{"compound": "SiCl₂N(CH₃)₂* → N(CH₃)₂* + SiCl₂* on Si-terminated TaSi₂(101̄2)", "method": "r²SCAN+rVV10//rev-vdW-DF2", "remark": "not checked against measurements", "surface reaction energy ΔE, each adsorbate in its own cell [eV]": 0.33}
{"compound": "pair of neutral Xe and Bi atoms in vacuum", "system": "zero of energy at infinitely separated atoms, lowest electronic state obtained", "method": "scalar-relativistic MP2", "remark": "not checked against measurements; lacks spin-orbit coupling, which matters here", "potential energy of interaction with the atoms 3.25 Å apart [eV]": 0.384, "potential energy of interaction with the atoms 3.5 Å apart [eV]": 0.158, "potential energy of interaction with the atoms 3.75 Å apart [eV]": 0.050, "potential energy of interaction with the atoms 4 Å apart [eV]": 0.002}